First-principles data

ordered Na0.75Li0.25HSe (space group P1)
functional: DFT-r2SCAN
frequency of the highest optical mode at Γ in the computed cell: 2389 1/cm
mixing energy relative to LiHSe and NaHSe in the Cc structure: 6.277 meV per atom

Li2GeSSe2 (space group Imm2)
functional: DFT-r2SCAN
remark: without LO-TO splitting
top zone-centre optical mode: 369 1/cm

Ba2MgSeO6 (space group Fm-3m)
functional: DFT-PBEsol
average volume per atom: 12.5 Å³ per atom

rubidium tellurate (space group I4/mmm)
functional: DFT (LDA)
average volume per atom: 15.5 Å³ per atom